Calculated properties

According to PBE0-D3(BJ) on r2SCAN+rVV10 geometries, the reaction Si-C + HF → Si-F + H-C of one molecule with one Si-C bond in amorphous SiBCN with 8 at.% H (Si28B24N54C8H10 model) (at one 1.77 Å bond picked for a low product, with the attacked Si bonded to 2 N and 1 C, and the leaving C to 1 B and 2 Si at angles of 110° and 117° to the bond) (remark: the glass is a bond-switching model; this glass's gap and easiest reactions may be those of defects) has a calculated supercell bandgap at the Γ point prior to insertion of the molecule of 4.09 eV. At the HSE06 ΔSCF on r2SCAN geometries level, a nearest-neighbor C_Ge–F_i pair in Ge-I (at the measured lattice, charge +1, atom: Ge with 1 F at 1.88 Å, 1 C at 2.03 Å and 2 Ge at 2.49 Å, 1.9 Å from the defect) (remark: such values missed their lab check; one k-point can split like atoms by about 0.3 eV) shows a Ge 2p core-electron binding energy shift (ΔCEBE) relative to the pristine lattice of 1.38 eV. At the HISS level, a Ge dangling bond (backed by two Si and one Ge) with added F near the interface of SiO2 on relaxed Si0.25Ge0.75(001) (0.9 Å from interface 1 on the Si0.25Ge0.75 side) (remark: one site in one model; shallow levels aren't counted; a lower structure may be missing) shows a sole stable charge state within the Si0.25Ge0.75 band gap of 0.00 e. According to ωB97M-V//PBE0-D3(BJ), the gas-phase reaction Zr(NMe2)3(OH) → Zr(NMe2)3 + OH (remark: not checked against measurements) has a bond dissociation enthalpy at 298 K of 534.5 kJ/mol, a ΔGr at 298 K and 1 bar of 498 kJ/mol, a ΔGr at 500 K and 1 bar of 472 kJ/mol and a ΔGr at 700 K and 1 bar of 447 kJ/mol. At the r2SCAN on HSE06 geometries level, B on Ga's site next to interstitial N in wurtzite GaN [P63mc] (charge +2, spin 1/2, about Cs symmetry, nucleus: Ga with 4 N at 1.93 to 1.95 Å, 4.98 Å from the atom with the most spin) shows a ⁶⁹Ga quadrupole coupling constant of -4.60 MHz and a local spin population from Voronoi analysis of 0.001 electrons. According to ωB97M-V/SMD//B3LYP-D4, the third intermediate in the aqueous cleavage of the Si-Si bond of Si(OH)F2-SiH3 (a cluster model of silicon) by HF2⁻ (3 further explicit waters, etchant at 1 mol/L, associative path; at this point: with the bond broken and a new group on the center) has an IAO charge on the central Si atom of 2.08 e and an IAO charge q(Si) of the leaving atom of -0.27 e. According to DFT-r2SCAN, Si3N4 [No. 176] (beta-Si3N4 lattice, one-dimensional strain perpendicular to the (0001) planes, laterally clamped) has a Si-N bond length (most elongated bond of this type) under a tensile strain of 15% of 1.894 Å, a Si-N bond length (most elongated bond of this type) under a tensile strain of 18% of 1.930 Å, a Si-N bond length (most elongated bond of this type) under a tensile strain of 21% of 1.968 Å, a Si-N bond length (most elongated bond of this type) under a tensile strain of 24% of 2.006 Å, a Si-N bond length (most elongated bond of this type) under a tensile strain of 27% of 2.044 Å and a Si-N bond length (most elongated bond of this type) under a tensile strain of 30% of 2.084 Å. According to CCSD(T)//ωB97X-D3(BJ), the gas-phase electron-impact dissociative ionization e + SnFCl3 → SnFCl2⁺ + Cl + 2e (remark: not checked against measurements) has a thermodynamic threshold energy at 0 K of 12.62 eV. According to DFT (LDA), rutile TiO2 with 1 Zr for Ti in 8 formula units ((101) film clamped to the lattice of MoO2, space group P1) (remark: not checked against measurements; for one orientation of the dopants) has an energy cost of straining the stress-free cell of 66.5 meV per formula unit, an average biaxial stress (+ tensile, − compressive) of 9.2 GPa, an in-plane misfit strain from the basal lattice constant (tensile positive) of 4.90 % and a c-parameter misfit strain imposed on the film plane (+ tensile, − compressive) of -6.83 %. At the transition-state theory on r2SCAN+rVV10 level, (dimethylamino)trimethylsilane adsorbed on H-terminated Co(0001) with one H atom in every fcc hollow (0.84 nm² surface unit cell, gas-phase pressure of 10 Pa) (remark: not checked against measurements; another reaction may be faster) shows a log10(θ) at adsorption-desorption equilibrium for the intact molecule, 250 °C, reactions ignored of -7.2. At the transition-state theory on CCSD(T)//PBE0-D3(BJ) level, the gas-phase reaction SbH2(NCO) → SbH + HNCO (remark: not checked against measurements; the products need a change of spin) shows a log10 of the high-pressure-limit rate constant in s⁻¹ at 200 °C of -9.1, a log10 of the high-pressure-limit rate constant in s⁻¹ at 300 °C of -5.1 and a log10 of the high-pressure-limit rate constant in s⁻¹ at 400 °C of -2.3. According to r2SCAN+rVV10, the band of the bend of OH bonded to Hf and Zr (the highest in wavenumber of 3 such; one mode per cell) at the reacting site after the step O-H* + HfCl4 → O-HfCl3* + HCl on hydroxylated monoclinic ZrO2(-111), with 4.5 bridging OH per nm² (1.3 nm² cell) (remark: not checked against measurements; the product may have lower forms) has an absolute IR intensity A per cell (E-field perpendicular to the surface) of 55 km/mol. At the DFT-r2SCAN level, Ag substituting for Cu at the (101)[010] symmetric tilt grain boundary in θ-CuAl2 (solute concentration per unit boundary area: 1.08 nm⁻²) (remark: not checked against measurements; a lower structure of the clean boundary exists) shows a most-stable-site segregation energy, bulk CuAl2 same-site reference, negative when bound of -0.23 eV. According to HSE06 on r2SCAN geometries, an In atom (neighbours O at 2.08, 2.13, 2.25 and 2.35 Å; nearest metal Zn at 3.19 Å; 2.1 Å from the defect) with the most spin in its sphere at an O vacancy (charge +1; the missing O was bonded to 3 In; nearest metals In at 2.1 Å, In at 2.2 Å, In at 2.6 Å, In at 3.3 Å and Zn at 3.5 Å) in amorphous 2:1:2 indium-gallium-zinc oxide (remark: a learned potential made the glass; this form is never the stable one in HSE06) has a local s spin magnetization inside the PAW sphere of 0.117 electrons, a p-orbital spin population in the atom's PAW sphere of 0.079 electrons and a d-orbital spin population in the atom's PAW sphere of 0.009 electrons. According to harmonic transition-state theory on RPBE//rev-vdW-DF2, the reaction Mo((CH3)3CN)2* → Mo(CH3C(CH2)(CH3)N)((CH3)3CN)* + H* on Mo/N-terminated β-Mo2N(001) (remark: the program warned about an electronic state) has a log10 of the forward rate constant in s⁻¹ at 200 °C of 3.4, a log10 of the forward rate constant in s⁻¹ at 300 °C of 5.1, a log10 of the forward rate constant in s⁻¹ at 400 °C of 6.2 and a log₁₀(k_−1/s⁻¹), reverse step, per site with θ = 1 for each reacting adsorbate, T = 300 °C of 5.6. At the ωB97M-V/SMD//B3LYP-D4 level, the aqueous cleavage of the Si-C bond of Si(OH)3-CH2Cl (a cluster model of a low-k film, as made or after a plasma) by F⁻ (3 further explicit waters, etchant at 1 mol/L, associative path) (remark: this method missed its lab check) shows a ΔG‡(25 °C, largest rise from reactants or any earlier minimum) of 124.6 kJ/mol, a log₁₀(k_TST/s⁻¹) per bond (25 °C, [etchant] = 1 M) of -9.0 and a log k2 (Eyring, per bond, k2 in M⁻¹ s⁻¹, 25 °C, infinite dilution) of -9.0. At the DFT-r2SCAN level, an O atom (bonded to 1 In, 1 Ga and 2 Zn; 3.38 Å from the defect) at an O vacancy (charge 0; the missing O was bonded to 1 In, 1 Ga and 2 Zn; nearest metals Ga at 1.7 Å, Zn at 1.8 Å, Zn at 1.9 Å, In at 2.6 Å and Ga at 3.3 Å) in amorphous 3:1:2 indium-gallium-zinc oxide (remark: not checked against measurements; a learned potential made the glass; with the core hole its sign may differ) shows an initial-state oxygen 1s core-electron binding energy minus its mean value in the film without defects of 0.47 eV and an initial-state O 1s core-level binding energy shift relative to the same atom in the defect-free structure of 0.01 eV. According to r2SCAN+rVV10 on r2SCAN geometries, one Ba interstitial in carbon-doped oxide (SiCOH) with one in four bridges being CH2 (averaged over cells with only the lowest-energy site of each counted) (remark: not checked against measurements; the glass is a bond-switching model) has an E(+2/0) - E_VBM of 3.26 eV. According to DD-r2SCAN, the Si_Sn defect in tetragonal rutile SnO2 (ground-state configuration in each charge state) (remark: the supercell may bias an open shell's anisotropy; not checked against measurements) has a lowest eigenvalue of the elastic dipole tensor in charge state +1, with the Fermi level at the VBM (positive for lattice expansion) of -22.5 eV, an intermediate principal component of the defect elastic dipole in charge state +1, Fermi energy at the valence-band maximum, positive for a defect that expands the host of -20.1 eV and a largest principal elastic dipole component, q = +1, Fermi level referenced to and set at the VBM (positive sign for lattice dilation) of -8.7 eV. According to harmonic transition-state theory on rev-vdW-DF2, CHCHCCHO* → CHCHCCO* + H* on Ru(10-15) (remark: this method missed its lab check on barriers) has a log10 of the forward rate constant in s⁻¹ at 200 °C of 7.3, a log10 of the forward rate constant in s⁻¹ at 300 °C of 8.3, a log10 of the forward rate constant in s⁻¹ at 400 °C of 9.1 and a log₁₀(k_−1/s⁻¹), reverse step, per site with θ = 1 for each reacting adsorbate, T = 300 °C of 6.1. At the PBE0-D3(BJ) level, the gas-phase reaction ZnH(NH2) → ZnH + NH2 (remark: not checked against measurements) shows a bond dissociation enthalpy at 298 K of 342.9 kJ/mol and a reaction entropy at a temperature of 298 K and a pressure of 1 bar of 138 J/(mol K). According to LAK on r2SCAN geometries, an O atom (bonded to 1 In and 2 Ga; 3.67 Å from the defect) at interstitial H (charge -1; as a hydroxyl; nearest metals Zn at 2.2 Å, Ga at 2.5 Å, Ga at 2.7 Å, In at 2.8 Å and Ga at 3.0 Å) in amorphous In-Ga-Zn oxide (In:Ga:Zn = 1:3:2) (remark: such values missed their lab check; a learned potential made the glass; it may ionize in a larger cell; metals trap two of the electrons, and in HSE06 such forms are almost never as stable as charge +1; includes a lasting rearrangement of the glass) has a ¹⁷O quadrupolar coupling constant C_Q of 5.24 MHz. According to PBEsol ΔSCF on HSE06 geometries, an O atom (bonded to 3 Hf at 2.00 to 2.20 Å; 3.5 Å from the defect's centre; 4.3 Å into the amorphous HfO2 from the interface) at interstitial H (charge -1; 3.0 Å into the amorphous HfO2 from the interface) in a stack of a-HfO2/a-SiO2 stack (remark: atoms' shifts narrowly missed their lab check; one small model of the interface) has a ΔEB(O 1s) referenced to the average line position inside the a-HfO2 layer without the defect of -0.57 eV, an O 1s core-level shift in the initial-state approximation, relative to the average for atoms inside the amorphous HfO2 in the absence of the defect of -0.56 eV and a screening contribution to the O 1s binding-energy shift with respect to the average inside the a-HfO2 without the defect of -0.01 eV. At the rev-vdW-DF2 level, an ordered monolayer of the aminosilane C8H21NSi (O-H* + R-SiMe2(NMe2) → O-SiMe2R* + HNMe2, R = butyl) on hydroxylated α-Al2O3(0001), with 15.3 bridging OH per nm² (2.04 molecules per nm², 2 per cell) (remark: this kind of calculation missed its lab check) shows a height of the monolayer's topmost atom above that of the uncoated surface, excluding hydrogen atoms of 5.0 Å.